DFT results

We ran r2SCAN+rVV10 on MnAgTe₄ (C2/m, no. 12) and found that its Mn-site μ_spin magnitude (incl. SOC) is 3.91 Bohr magnetons and its total spin magnetic moment with spin-orbit coupling is 3.73 μB per formula unit. When a (100)-oriented surface of Ba₄GeSiS₈ (Pmc2₁, no. 26) (S-terminated, with Ba₂GeS₂ beneath, from the bulk band edges) is calculated with r2SCAN+rVV10, the electron affinity χ is 3.02 eV. We ran r2SCAN on the neutral point defect v(Ge) in MgGeTeO₆ (P3̄1c, no. 163) (Ge-rich chemical potentials) and found that its variation of the total magnetic moment is 0.0 Bohr magnetons. When F on S's site in Si2SeS3 (Cm) (site 2a at 0.12 0 0.91, in the growth that favours it most) is calculated with r2SCAN+rVV10 with HSE06 band edges, the ΔEf(q = +1) with the Fermi energy at the VBM is 0.44 eV, the ΔEf(q = 0) with the Fermi energy at the VBM is 1.77 eV and the ΔEf(q = -1) with the Fermi energy at the VBM is 4.13 eV. When a (111)-oriented surface of neodymium oxyhydride (P4/nmm, no. 129) (Nd-terminated, with Nd₂H₄O₄ beneath, from the bulk band edges) is calculated with HSE06 (remark: 4f levels left out), the ionization energy is 4.45 eV. We ran r2SCAN on a random alloy of Ti2.5Sc2.5Si3 (P63/mcm) and found that its mixing energy is 70.4 meV/atom, its solid-solution interaction parameter W is 0.451 eV per shared site, its density is 3.78 g/cm³ and its (V − V_Vegard)/V_Vegard is -0.3 %. We ran r2SCAN+rVV10 with HSE06 band edges on the point defect Mn(Mg) in Mg₂TeSe (P3m1, no. 156) (1b site (1/3, 2/3, 0.46)) and found that its trap level Et − Ev (+1/0) is 0.21 eV and its donor ionization energy (+1/0) is 2.45 eV. We ran HSE06 on the Na(Cu)–Mg(Cu) pair in cuprite cuprous oxide (remark: the host may rearrange around Mg_Cu–Na_Cu(-1)) and found that its trap level Et − Ev (+1/−1) is 1.63 eV and its trap depth Ec − Et (+1/−1) is 0.40 eV. When Li on Zn's site in CaZn3O4 (Cm) (site 2a at 0.24 0 0.89) is calculated with r2SCAN with HSE06 band edges, the acceptor ionization energy (0/−1) is 0.92 eV and the trap depth Ec − Et (0/−1) is 2.10 eV. When Ptᵢ migration in zinc selenide (charge state 0) is calculated with RPA+ on HSE06's orbitals (remark: this method missed its lab check), the activation energy for 3D migration is 0.68 eV. When a neutral O vacancy in ZnO (F-43m) (O-rich) is calculated with r2SCAN, the ΔEf is 4.04 eV. We ran r2SCAN with HSE06 band edges on the point defect Sb(Ge) in kyanite-type Al₂GeO₅ (on the 2i (0.21, 0.7, 0.07) site) and found that its trap level Et − Ev (+1/0) is 3.92 eV, its donor ionization energy (+1/0) is 2.12 eV, its acceptor ionization energy (0/−1) is 4.44 eV and its trap depth Ec − Et (0/−1) is 1.60 eV. When the point defect Ptᵢ in Li₂PtI₆O₁₈ (P3, no. 143) is calculated with r2SCAN with HSE06 band edges (remark: further charges may be stable), the trap level Et − Ev (+4/+2) is 0.89 eV, the trap depth Ec − Et (+4/+2) is 2.65 eV, the trap level Et − Ev (+2/+1) is 2.02 eV, the trap depth Ec − Et (+2/+1) is 1.52 eV, the trap level Et − Ev (+1/0) is 2.57 eV and the donor ionization energy (+1/0) is 0.96 eV. We ran HSE06 on the point defect Si(Zr) in monoclinic zirconia (remark: some electrons of Si_Zr(-2) may be the host's own) and found that its trap level Et − Ev (−1/−2) is 4.83 eV and its trap depth Ec − Et (−1/−2) is 0.38 eV. We ran r2SCAN on the (011) surface of ScAsO4 (Cmcm) (ending in 4 O over As) and found that its surface energy σ is 0.68 J/m^2. We ran r2SCAN+U on the (0001) surface of Sr3MnSi2O8 (P-3m1) (ending in O over half a plane of Sr and Si) and found that its m_loc of the uppermost Mn sites is 4.17 Bohr magnetons.